DFT results

Within CCSD(T)//ωB97X-D3(BJ), gaseous PtBr4 (name: platinum tetrabromide) (remark: not checked against measurements; a ground state's spin is unsure) is found to have a vertical ionization energy of 9.87 eV, an adiabatic IP of 9.57 eV, a vertical electron affinity (VEA) of 4.72 eV and an EA (adiabatic) of 4.85 eV.